DFT results

Task: estimate the PBE0-D3(BJ)//ωB97X-D3(BJ) result for the gas-phase ion-pair formation e⁻ + BCpCl2 → BCpCl⁺ + Cl⁻ + e⁻ (remark: not checked against measurements).
Answer: 0 K thermochemical limit for the reaction 6.31 eV

Task: estimate the DFT (PBEsol) result for the band of the C-C stretch of CH bonded to two C and Hf (2 modes per cell) at the reacting site after the step O-H* + HfCp(NMe2)3 → O-Hf(C5H5)(NMe2)2* + HNMe2 on SiO2(101) (α-cristobalite, 4.9 single silanols/nm²) (A_cell = 1.6 nm²) (remark: such values missed their lab check in r2SCAN+rVV10; the product may have lower forms).
Answer: intensity-weighted ⟨ν̃_harm⟩ 1379 cm⁻¹

Task: estimate the PBEsol on HSE06 geometries result for Au on Si's site next to interstitial H in diamond cubic Si [Fd-3m] (charge +1, spin 1/2, about C1 symmetry, nucleus: Si with 3 Si at 2.32 to 2.39 Å and 1 Au at 2.36 Å, 4.01 Å from the atom with the most spin) (remark: the isotropic part lacks core polarization).
Answer: isotropic hyperfine constant a(²⁹Si) -9.22 MHz and axial spin-dipolar term b of the ²⁹Si A-tensor (A∥ = a_iso + 2b) -5.96 MHz

Q: What does r2SCAN on r2SCAN+rVV10 geometries give for a C atom (bonded to 3 H and Ga, and to Hf of the surface) of intact adsorbed GaMe3 on bare monoclinic HfO2(-111) (coverage 0.76 per nm²)?
A: The net Bader charge of the carbon atom in the ground state is -0.52 e, the Bader charge on core-ionised C, counting the hole's positive charge is -1.26 e and the gain in QTAIM electron population of the adsorbate due to the core hole (exaggerates the charge transfer) is 0.17.

Task: estimate the HISS + transition-state theory with a kT/h prefactor result for an N dangling bond (backed by two Si) near the interface of Si3N4 on Si(001) (1.6 Å into the amorphous Si3N4 from interface 1, total charge 0, reaction: N-H → bare N + H on a nearby anion) (remark: one path at one site in one model; not checked against measurements).
Answer: log10 of the zero-point-energy-corrected forward reaction frequency in Hz (s⁻¹) at 125 °C -6.4, log10 of the zero-point-energy-corrected forward reaction frequency in Hz (s⁻¹) at 400 °C 1.7, log10 kr (s⁻¹, ZPE-corrected, T = 125 °C) 9.4 and log10 kr (s⁻¹, ZPE-corrected, T = 400 °C) 11.1

Q: What does HSE06 on r2SCAN geometries give for the I2 stacking fault on (0001) in GaAs [P63mc]?
A: The planar fault energy is -48.1 mJ/m².

Q: What does r2SCAN ΔSCF give for the C_O–Cl_O center in α-aluminum oxide (charge +1, atom: Cl with 1 C at 1.99 Å, 3 Al at 2.16 to 2.27 Å and 1 O at 2.58 Å, part of the defect) (remark: such values missed their lab check, which had only other elements)?
A: The ΔEB(Cl 2p) relative to Cl_O (q = +1) is 0.48 eV, the initial-state contribution to the Cl 2p core-level shift relative to substitutional Cl on the O site in charge state +1 is 1.00 eV and the Cl 2p XPS shift due to final-state effects (referenced to chlorine substituting for oxygen in the +1 charge state) is -0.52 eV.

Task: estimate the PBE0-D3(BJ)/SMD//B3LYP-D4 result for the reaction Si(OH)2F-OSi(OH)3 + HF + HCl (aq, Si-O cleavage, SiO2 cluster model) (1 M pre-complexed etchant, +3 explicit H2O, associative route) (remark: this method missed its lab check).
Answer: G(reactant complex) − G(separated reactants) at 25 °C 6.2 kJ/mol, free energy of TS1 (Si–F formation with H transfer) relative to the isolated reactants at 25 °C 37.5 kJ/mol, Gibbs energy change from the separated reactants to the first intermediate (adduct) at 25 °C 25.5 kJ/mol, ΔG(separated reactants → adduct Int2) at 25 °C 23.8 kJ/mol, free energy of the third transition state (Si-O bond breaking) with respect to the isolated reactants at 25 °C 33.9 kJ/mol and G(product complex) − G(separated reactants) at 25 °C 2.4 kJ/mol

Task: estimate the r2SCAN meta-GGA result for La-substituted Al0.75Sc0.25N in the zinc blende structure, with a La cation site fraction of 2.08% (fully relaxed, single Al35Sc12LaN48 SQS) (remark: not checked against measurements).
Answer: a-axis lattice constant 4.521 Å

Task: estimate the LAK on r2SCAN geometries result for an O atom (bonded to 1 In and 3 Zn at 1.91 to 2.18 Å) (the lower in coupling of 2 such) in amorphous In-Zn oxide (In:Zn = 1:2) (defect-free, quenched sample 1) (remark: such values missed their lab check; a learned potential made the glass; the sign means little, as η is near 1).
Answer: ¹⁷O QCC (C_Q) 1.36 MHz

Q: What does r2SCAN + defect scattering theory give for the point defect Se_Nb in niobium [Im-3m, #229]?
A: The dρ_0/dc (c → 0) is 5.47 μΩ cm per at.%.

Task: estimate the scalar-relativistic r2SCAN result for an isolated pair of neutral Al and Tc atoms (lowest electronic state found).
Answer: ΔE from the lowest to the next-lowest electronic configuration found at R = 0.2 Å 0.30 eV, ΔE from the lowest to the next-lowest electronic configuration found at R = 0.25 Å 0.26 eV, ΔE from the lowest to the next-lowest electronic configuration found at R = 0.3 Å 0.16 eV, ΔE from the lowest to the next-lowest electronic configuration found at R = 0.4 Å 0.20 eV, ΔE from the lowest to the next-lowest electronic configuration found at R = 0.7 Å 0.71 eV and ΔE from the lowest to the next-lowest electronic configuration found at R = 0.8 Å 0.83 eV

Task: estimate the r2SCAN-D4//ωB97X-D3(BJ) result for gaseous Ge2⁺ (quartet, cation of: digermanium) (remark: the doublet is spin-contaminated, so the true gap may differ much).
Answer: Eel(doublet) − Eel(quartet) 0.22 eV

Task: estimate the transition-state theory on rev-vdW-DF2//r2SCAN+rVV10 result for W(CO)6 adsorbed on a full inhibitor layer of butanethiol (bound by BuSH → C4H9S* + ½ H2; 5.6 per nm²), less one molecule per cell, on pristine (100) surface of TiN (in-plane cell area 1.78 nm², pressure of the gas 10 Pa) (remark: not checked against measurements; a structure isn't fully relaxed; the reference layer relaxed to a lower form; with estimated vibrations).
Answer: base-10 logarithm of the equilibrium fractional coverage of the intact adsorbate at 250 °C, without reactions -9.8

Task: estimate the ωB97X-D3(BJ) result for gaseous SiO2⁺ (doublet, cation of: silicon dioxide).
Answer: zero-point vibrational energy 0.160 eV

Q: What does rev-vdW-DF2 give for the reaction Ni(CH2CHCH2)(Cp)* → Ni(Cp)* + CH2CHCH2* on Ni-terminated δ-Ni2Si(100) (axes b < a < c) (remark: this method missed its lab check; the saddle is mainly another motion than the bond's breaking)?
A: The activation barrier relative to the adsorbed reactant is 0.18 eV and the Ea,app (from the gas-phase reactant) is -3.07 eV.

Task: estimate the PBEsol on rescaled r2SCAN geometries result for a freestanding 1.07-nm-thick (111)-oriented thin film of nickel monoaluminide [Pm-3m, #221] (thickness 13 atomic layers, two Al-terminated surfaces, plus an ordered top-side Cl adlayer, areal density 7.1 at./nm², T = 300 K, I ∥ [10-1]) (remark: not checked against measurements).
Answer: G_ball/W (ΔEF = -0.2 eV) 10.8 G₀/nm, G_ball/W (ΔEF = -0.1 eV) 9.27 G₀/nm, G_ball/W (ΔEF = +0.1 eV) 10.2 G₀/nm and G_ball/W (ΔEF = +0.2 eV) 9.82 G₀/nm

Task: estimate the r2SCAN meta-GGA result for rock-salt LuTe [Fm-3m] (r2SCAN structure) (remark: without dispersion, so weakly bound layers or chains may lie too far apart; the lattice has imaginary phonons at 295 K in one or more functionals).
Answer: areal ballistic conductance for transport normal to the (001) plane 0.593 ×10¹⁵ S/m², areal ballistic conductance for transport normal to the (110) plane 0.663 ×10¹⁵ S/m² and areal ballistic conductance for transport normal to the (111) plane 0.696 ×10¹⁵ S/m²

Q: What does PW6B95-D3(BJ)//ωB97X-D3(BJ) give for the product complex of the gas-phase ligand exchange SnCl4 + AlI3 → SnCl3I + AlClI2 (singlet) (remark: not checked against measurements)?
A: The enthalpy change from the free reactants at 298 K is -80.2 kJ/mol.

Task: estimate the rev-vdW-DF2 result for the reaction SiCl2I* → SiCl2* + I* on Si-terminated C49-TiSi2(021) (axes a < c < b).
Answer: transition-state Si–I bond length for the bond being broken 3.57 Å, ν_imag of the transition state (magnitude, slab frozen) 110 cm⁻¹, net Bader charge on the adsorbate in the activated complex -0.69 e and ZPVE correction to the forward barrier height -0.01 eV

Task: estimate the HISS result for an O vacancy with added 2 H near the interface of amorphous Al2O3 on amorphous InGa3Zn2O8 (0.7 Å into the amorphous Al2O3 from interface 1) (remark: one site in one model; shallow levels aren't counted; the passivant doesn't stay bonded at the defect; includes a wider rearrangement of the stack).
Answer: q for E_VBM ≤ EF ≤ E_CBM in a-InGa3Zn2O8 4 e

Task: estimate the r2SCAN meta-GGA result for the 180° domain wall on (110) in tetragonal PbTiO3 (held at its room-temperature lattice) (remark: not checked against measurements).
Answer: σDW 172.8 mJ/m², Peierls barrier of the domain wall per unit area 74.4 mJ/m² and polarization difference across the domain wall 185.2 μC/cm2

Q: What does transition-state theory on CCSD(T)//PBE0-D3(BJ) with Lindemann falloff give for the gas-phase reaction Al(CH3)2Cp → Al(CH2)Cp + CH4 (remark: the same calculation in ωB97M-V missed its lab check on main-group rates)?
A: The log10(k/s⁻¹) at 300 °C and 100 Pa N2 is -15.5.

Q: What does harmonic transition-state theory on rev-vdW-DF2 give for the loss of one F atom from adsorbed SiHF to the W(110) surface, leaving SiH* and F* (remark: this method missed its lab check on barriers)?
A: The log10 of the forward rate constant in s⁻¹ at 200 °C is 3.7, the log10 of the forward rate constant in s⁻¹ at 300 °C is 5.2, the log10 of the forward rate constant in s⁻¹ at 400 °C is 6.3 and the lg(k_rev/s⁻¹) at 300 °C, site-normalised, unit coverages is 7.1.